Calculated properties

With r²SCAN, we obtain for Mo3In17MnO36 (P1, #1) (remark: the magnetic order is undecided) a max. atomic moment of 3.25 μB, a μ0M of 0.07 T and an energetic preference for ferromagnetism over the lowest-lying alternative ordering of 0.0 meV per magnetic atom.
With r²SCAN+rVV10, we obtain for LiEr3In4 (P4/mmm) (remark: 4f moments left out; the magnetic order is undecided) a max. atomic moment of 0.19 μB, a μ0M of 0.02 T, an absolute DOS spin polarization at EF of 17 % and an energetic preference for ferromagnetism over the lowest-lying alternative ordering of -4 meV per magnetic atom.
With r²SCAN, we obtain for OsCo3O8 (Immm, #71) (remark: the magnetic order is undecided) a max. atomic moment of 0.41 μB, a μ0M of 0.10 T, an absolute DOS spin polarization at EF of 50 % and an energetic preference for ferromagnetism over the lowest-lying alternative ordering of -1 meV per magnetic atom.
With r²SCAN+U, we obtain for K2NiF4-type CoLa2O4 a max. atomic moment of 2.44 μB, a μ0M of 0.00 T and an energetic preference for ferromagnetism over the lowest-lying alternative ordering of -141 meV per magnetic atom. Experimentally, CoLa2O4 (Cmce) has an ordered moment of 2.9 μB (for Co).